First-principles data

Calculations on the copper (001) surface (7.1-Å-thick slab) with DFT (LDA) yield a density of electronic states g(E) within roughly 0.2 eV on either side of the Fermi level of 0.352 states/eV per atom.
With DFT (LDA), we obtain for the (11-20) surface of AlB2 (P6/mmm) (9.0 Å film) a density of electronic states g(E) within roughly 0.2 eV on either side of the Fermi level of 0.175 states/eV per atom.
Calculations on a 2D sheet of 2H-tantalum disulfide (3 ML) with optB86b-vdW yield a density of electronic states g(E) within roughly 0.2 eV on either side of the Fermi level of 0.744 states/eV per atom.
With DFT-r2SCAN, we obtain for the 1H-AlCaSi (112̄0) surface (4.2-Å-thick slab) a density of electronic states g(E) within roughly 0.2 eV on either side of the Fermi level of 0.975 states/eV per atom.
Calculations on the tetragonal AuZr₂ (100) surface (I4/mmm) (9.9-Å-thick slab) with DFT-PBE yield a density of electronic states g(E) within roughly 0.2 eV on either side of the Fermi level of 1.006 states/eV per atom.
Calculations on hexagonal N₃Ta₂V (P6̄2m) with DFT-PBEsol yield a density of electronic states g(E) within roughly 0.2 eV on either side of the Fermi level of 0.203 states/eV per atom, a G_Hill of 187.9 GPa, a Hill-averaged Young's modulus of 474.5 GPa, an elastic stiffness c11 of 553.7 GPa, an elastic stiffness c12 of 242.6 GPa and an elastic stiffness c13 of 175.2 GPa.
With DFT-PBEsol, we obtain for the tetragonal lithium nickel oxide (001) surface (I4₁/amd) (6.3-Å-thick slab) a density of electronic states g(E) within roughly 0.2 eV on either side of the Fermi level of 0.579 states/eV per atom.
Calculations on a 2D sheet of monoclinic MoSeTe₇W₃ (Pm) (1 ML) with PBE+D3(BJ) yield a density of electronic states g(E) within roughly 0.2 eV on either side of the Fermi level of 0.227 states/eV per atom.